At the level of a mean-field microkinetic model on rev-vdW-DF2 (worse than guessing on published processes), thermal ALD of TiSi2 on Si-terminated C49-TiSi2(021) (axes a < c < b) from Ti(CH3CH(CH3)O)4, then SiHCl3, then H2 (doses: 10 Pa for 2 s then 100 Pa for 10 s then 100 Pa for 10 s, with 5 s purges) (remark: this model missed its lab check; growth from the precursor alone may be false; the model has no sink for the precursor's carbon, so any that stays limits growth; some by-products' volatility is assumed; no growth of TiSi2, with solid C favoured; that may be false, as this functional puts deposition too far uphill) shows a net Si deposition per ALD cycle at 100 °C of 0.00 atoms/nm² and a net Ti deposition per ALD cycle at 100 °C of 0.00 atoms/nm². According to a mean-field microkinetic model on r2SCAN+rVV10//rev-vdW-DF2 (worse than guessing on published processes), thermal ALD of Ti5Si3 on Si/Ti-terminated Ti5Si3(0001) from Ti(N(CH3)2)2Cl2, then Si3H8 (doses: 10 Pa for 2 s then 100 Pa for 10 s, with 5 s purges) (remark: this model missed its lab check; growth from the precursor alone may be false; the model has no sink for the precursor's carbon, so any that stays limits growth; no growth of Ti5Si3; that may be false, as this functional puts deposition too far uphill) has a net Si deposition per ALD cycle at 200 °C of 0.10 atoms/nm² and a net Ti deposition per ALD cycle at 200 °C of 0.052 atoms/nm². According to a mean-field microkinetic model on rev-vdW-DF2 (worse than guessing on published processes), thermal atomic layer deposition of ZrSi2 on Si-terminated ZrSi2(021) (cell setting c < a < b) using ZrI4 followed by SiH3Cl (doses: 10 Pa for 2 s then 100 Pa for 10 s, with 5 s purges) (remark: this model missed its lab check; some by-products' volatility is assumed; self-limited growth) has a net Si deposition per ALD cycle at 400 °C of 0.91 atoms/nm² and a net Zr deposition per ALD cycle at 400 °C of 0.46 atoms/nm².